DFT results

| formula | space group | method | calculated min. direct gap [eV] | observed |
|---|---|---|---|---|
| NaIrSe2 | #166 | HSE06 hybrid DFT | 1.90 | - |
| chalcopyrite CuGaS2 | #122 | r2SCAN meta-GGA | 1.25 | band gap 2.4 eV |
| CaHgO2 | #166 | HSE06 hybrid DFT | 4.25 | - |
| KSb(BO3)2 | #148 | HSE06 hybrid DFT | 6.00 | - |